monoclinic Sr2GaBr [P21/m, monoclinic] | r2SCAN+rVV10 | V/N 31.5 A^3/atom